Compound, Space group, System, Theory, Remark, Result
tetragonal ordered Mg0.2Zn0.8O, I-4, "bands: hse06, direction: fastest, kelvin: 600, field: 100, length: 50, alpha: 0.27", "ensemble Monte Carlo (on r2SCAN's valleys corrected by HSE06, with an input set by hand)", "with an input chosen by hand, still rising where the simulation ends", maximum of the electron velocity–field curve at 600 K 2.30 10⁷ cm/s
tetragonal ordered MgSe0.5S0.5, P4/mmm, "bands: hse06, direction: fastest, kelvin: 600, field: 100, length: 50", ensemble Monte Carlo (on r2SCAN's valleys corrected by HSE06), still rising where the simulation ends, maximum of the electron velocity–field curve at 600 K 1.05 10⁷ cm/s
chalcopyrite cadmium silicon phosphide, -, "bands: hse06, direction: fastest, kelvin: 600, field: 100, length: 50", ensemble Monte Carlo (on r2SCAN's valleys corrected by HSE06), -, "maximum of the electron velocity–field curve at 600 K 0.75 10⁷ cm/s; field strength at which the electron drift velocity rises to 90% of its maximum (T = 600 K) 43 kV/cm; percentage fall in electron velocity from its maximum on doubling the field at 600 K 11 %; electron drift velocity at 100 kV/cm and 600 K 0.72 10⁷ cm/s; mean electron energy ⟨E⟩ (F = 100 kV/cm, T = 600 K) 0.330 eV; average electron transit velocity for the first 50 nm traveled in a 100 kV/cm field at 600 K 1.03 10⁷ cm/s"
tetragonal ordered Mg0.8Zn0.2O, I4/m, "bands: hse06, direction: fastest, kelvin: 600, field: 100, length: 50, alpha: 0.15", "ensemble Monte Carlo (on r2SCAN's valleys corrected by HSE06, with an input set by hand)", "with an input chosen by hand, still rising where the simulation ends", maximum of the electron velocity–field curve at 600 K 2.00 10⁷ cm/s
monoclinic Ga2S3, Cc, "bands: hse06, direction: fastest, kelvin: 600, field: 100, length: 50", ensemble Monte Carlo (on r2SCAN's valleys corrected by HSE06), -, "maximum of the electron velocity–field curve at 600 K 0.79 10⁷ cm/s; field strength at which the electron drift velocity rises to 90% of its maximum (T = 600 K) 69 kV/cm; electric field at peak electron drift velocity at 600 K 96 kV/cm; percentage fall in electron velocity from its maximum on doubling the field at 600 K 30 %; electron drift velocity at 100 kV/cm and 600 K 0.79 10⁷ cm/s; mean electron energy ⟨E⟩ (F = 100 kV/cm, T = 600 K) 0.241 eV"
hexagonal magnesium nitride (Mg3N2), P6_3/mmc, "bands: hse06, direction: fastest, kelvin: 600, field: 100, length: 50", ensemble Monte Carlo (on r2SCAN's valleys corrected by HSE06), -, "maximum of the electron velocity–field curve at 600 K 2.30 10⁷ cm/s; field strength at which the electron drift velocity rises to 90% of its maximum (T = 600 K) 190 kV/cm; electric field at peak electron drift velocity at 600 K 250 kV/cm; percentage fall in electron velocity from its maximum on doubling the field at 600 K 28 %; electron drift velocity at 100 kV/cm and 600 K 1.24 10⁷ cm/s; mean electron energy ⟨E⟩ (F = 100 kV/cm, T = 600 K) 0.113 eV"